Simulation summary

ωB97M-V//ωB97X-D3(BJ) gives the gas-phase electron-impact dissociative ionization e + GaCl2(NH2) → GaCl2⁺ + NH2 + 2e (remark: not checked against measurements) a thermodynamic threshold (T = 0 K) of 11.80 eV.

B2GP-PLYP-D3(BJ)//ωB97X-D3(BJ) predicts that the gas-phase dissociative electron attachment e⁻ + SiMe2(nPr) → SiMe(nPr)⁻ + CH3 (remark: not checked against measurements) has a thermodynamic threshold (T = 0 K) of 2.21 eV.

B2GP-PLYP-D3(BJ)//ωB97X-D3(BJ) predicts that the gas-phase ion-pair formation e⁻ + MeSH → CH3⁺ + SH⁻ + e⁻ (parent molecule: methanethiol) (remark: not checked against measurements) has a thermodynamic threshold (T = 0 K) of 10.62 eV.

r2SCAN-D4//ωB97X-D3(BJ) gives dissociative electron attachment to gas-phase SbHF yielding F⁻ and SbH (remark: not checked against measurements) a thermodynamic threshold (T = 0 K) of 0.92 eV.